Be3Zn3S4Se2(010) slab (Cm, monoclinic), thickness t = 11.2 Å | GGA-PBEsol | CBM depth below vacuum: 3.3 eV
cristobalite-type boron arsenate(100) slab (I-4, tetragonal), thickness t = 9.0 Å | HSE06@PBE | CBM depth below vacuum: 4.8 eV
SnGe2Sb6Se6Te6, freestanding sheet | HSE06@PBE (remark: doubtful) | CBM depth below vacuum: 4.4 eV
CdPSe3 (R-3, rhombohedral), freestanding sheet, 2 ML | r2SCAN+D3(BJ) | CBM depth below vacuum: 4.1 eV
ordered W0.5Mo0.5SSe (Cm, monoclinic), freestanding sheet, 1L | r2SCAN+D3(BJ) | CBM depth below vacuum: 4.1 eV
TiO2 (titania) (P3221, trigonal), (10-11) facet, thickness t = 7.8 Å | vdW-DF-cx | CBM depth below vacuum: 4.5 eV [lab value: TiO2 (phase not stated): electron affinity 4.1 eV]
cubic argentous oxide(111) slab (Pn-3m, cubic), thickness t = 10.9 Å | r2SCAN meta-GGA | CBM depth below vacuum: 4.5 eV
GeSb2SeTe3, freestanding sheet | r2SCAN meta-GGA (remark: doubtful) | CBM depth below vacuum: 3.9 eV
wurtzite indium(III) phosphide(10-10) slab, thickness t = 14.6 Å | HSE06@PBE | CBM depth below vacuum: 4.1 eV [lab value: InP (zincblende, F-43m): electron affinity 4.35 eV (300 K)]
monoclinic lanthanum tantalate(001) slab, thickness t = 11.5 Å | GGA-PBE | CBM depth below vacuum: 1.6 eV
B3As2Sb (P3m1), (11-20) surface, 3.5 Å film | r2SCAN meta-GGA | CBM depth below vacuum: 4.1 eV
GeSi2(001) slab (C2/m, monoclinic), d_slab = 4.5 Å, hydrogen termination | HSE06@PBE | CBM depth below vacuum: 3.0 eV
MoSSe (P63mc, hexagonal), freestanding sheet, 3 ML | optB88-vdW (remark: doubtful) | CBM depth below vacuum: 3.9 eV
Cs2RbI3(110) slab (I4/mmm, tetragonal), thickness t = 7.5 Å | GGA-PBEsol | CBM depth below vacuum: 1.5 eV
sinoite (disilicon dinitride oxide), (010) facet, thickness t = 11.1 Å | MS2 | CBM depth below vacuum: 3.3 eV
SiO2 (Cc), (010) surface, 4.4 Å film | PBE+D3 | CBM depth below vacuum: 2.7 eV [lab value: SiO2 (phase not stated): electron affinity 0.9 eV]